bare Ir(111), surface Ir atom (bonded to 9 Ir, and to 2 C of the adsorbate; 0.2 Å above the adsorbate-free surface's top heavy atom) beside intact adsorbed acetylacetone (enol), coverage 0.98 per nm² | r2SCAN ΔSCF on r2SCAN+rVV10 geometries (remark: its lab check passed, but had no case like this) | core-level Ir 4f7/2 binding energy (from the Fermi level, calibrated to one measured line): 60.66 eV | core-level Ir 4f7/2 binding-energy shift (relative to the substrate's own line): -0.14 eV | initial-state part of the Ir 4f7/2 shift (relative to the substrate's own line): -0.37 eV | final-state (screening) part of the Ir 4f7/2 shift (relative to the substrate's own line): 0.23 eV